DFT results

1. LaAu(CO3)2 in C2/c: r2SCAN mean Bader basin volume (La) 18.9 Å³, mean Bader basin volume (Au) 28.5 Å³, mean Bader basin volume (C) 3.0 Å³, mean Bader basin volume (O) 15.2 Å³